Calculated properties

At the r2SCAN level, hexagonal TaW3IrC4 (P6_3mc) shows a total magnetic moment per atom of 0.00 μB per atom.
According to r²SCAN+U, K2CoPdF6 (P-1) has a total magnetic moment per atom of 0.10 μB per atom.